First-principles data

CaLaCuFeO6 (space group Pc) by r2SCAN+U => Ca 3d partial density of states at the Fermi level per eV per Ca atom 0.010, La 5d partial density of states at the Fermi level per eV per La atom 0.011, La 4f partial density of states at the Fermi level per eV per La atom 0.005, Cu 3d partial density of states at the Fermi level per eV per Cu atom 0.25, Fe 3d partial density of states at the Fermi level per eV per Fe atom 0.21, O 2p partial density of states at the Fermi level per eV per O atom 0.16